Simulation summary

Calculations on NbN (Fm3̄m) (under uniaxial tension along [211], all other stress components relaxed) with r2SCAN (remark: not checked against measurements; in r2SCAN the structure is unstable, or nearly so, even before it's strained; earlier instabilities weren't tested) yield a nominal tensile strain at the stress maximum of 25 %.